First-principles data

transition-state theory on rev-vdW-DF2//r²SCAN+rVV10 gives RuO4 adsorbed on amorphous SiO2 with 4.1 F per nm² (1.45 nm² cell, gas at 10 Pa) (remark: not checked against measurements; one patch of a glass that a learned potential made; the slab has a lower form) a log10 θ_eq of the intact molecule at 250 °C, neglecting reactions of -8.2.